DFT results

[LDA] BaSrMg₄Bi₄ in No. 164, 1:1 superlattice (remark: doubtful: it includes the strain energy of another functional's geometry): formation enthalpy = -0.7 eV per atom